Ge$_7$Si$_9$ (space group P1) by r2SCAN meta-GGA -> Pugh's ratio B/G 1.35, longitudinal wave velocity 6.77 km/s, transverse wave speed c$_T$ 4.14 km/s, Debye sound velocity v$_D$ 4.57 km/s, T$_D$ 491 K, κ$_L$,min 1.1 W/m·K
La$_2$Zn$_5$Al$_3$ (space group P$\bar{4}$m2) by r2SCAN meta-GGA (remark: metallic, and in good metals electrons carry most of the heat) -> Pugh's ratio B/G 1.73, longitudinal wave velocity 4.85 km/s, transverse wave speed c$_T$ 2.77 km/s, Debye sound velocity v$_D$ 3.08 km/s, T$_D$ 338 K, κ$_L$,min 0.79 W/m·K
WCo$_2$Ru (space group P4/mmm) by r2SCAN meta-GGA (remark: metallic, and in good metals electrons carry most of the heat) -> Pugh's ratio B/G 1.63, longitudinal wave velocity 5.76 km/s, transverse wave speed c$_T$ 3.34 km/s, Debye sound velocity v$_D$ 3.71 km/s, T$_D$ 476 K, κ$_L$,min 1.3 W/m·K
MgNiO$_2$ (space group P4/mmm) by r2SCAN+U -> Pugh's ratio B/G 1.53, longitudinal wave velocity 8.26 km/s, transverse wave speed c$_T$ 4.88 km/s, Debye sound velocity v$_D$ 5.41 km/s, T$_D$ 769 K, κ$_L$,min 2.3 W/m·K
CHKN$_4$O (space group P2$_1$/c) by r2SCAN+rVV10 -> Pugh's ratio B/G 1.76, longitudinal wave velocity 3.81 km/s, transverse wave speed c$_T$ 2.17 km/s, Debye sound velocity v$_D$ 2.41 km/s, T$_D$ 311 K, κ$_L$,min 0.85 W/m·K
AgTi$_6$S$_{12}$ (space group C2/m) by r2SCAN meta-GGA (remark: metallic, and in good metals electrons carry most of the heat) -> Pugh's ratio B/G 1.70, longitudinal wave velocity 4.56 km/s, transverse wave speed c$_T$ 2.62 km/s, Debye sound velocity v$_D$ 2.91 km/s, T$_D$ 318 K, κ$_L$,min 0.73 W/m·K
Mg5RhCu4 (space group P4/mmm) by r2SCAN meta-GGA (remark: metallic, and in good metals electrons carry most of the heat) -> Pugh's ratio B/G 1.88, longitudinal wave velocity 5.23 km/s, transverse wave speed c$_T$ 2.92 km/s, Debye sound velocity v$_D$ 3.25 km/s, T$_D$ 391 K, κ$_L$,min 1.0 W/m·K
Sc$_6$CO$_2$N$_3$ (space group C2/m) by r2SCAN meta-GGA (remark: metallic, and in good metals electrons carry most of the heat) -> Pugh's ratio B/G 1.29, longitudinal wave velocity 9.67 km/s, transverse wave speed c$_T$ 5.97 km/s, Debye sound velocity v$_D$ 6.59 km/s, T$_D$ 870 K, κ$_L$,min 2.4 W/m·K